DFT results

Task: estimate the DFT (LDA) result for Ba3SSe2 (P-3m1).
Answer: direction-averaged hole mass m_h (harmonic mean) 0.447 m0, arithmetic mean of the Voigt and Reuss shear moduli 25.70 GPa, Young's modulus (Voigt–Reuss–Hill average) 65.03 GPa, elastic tensor component C11 78.59 GPa and elastic tensor component C12 25.05 GPa

Task: estimate the r2SCAN-L result for SrZrN2 (I-42d).
Answer: direction-averaged hole mass m_h (harmonic mean) 1.223 m0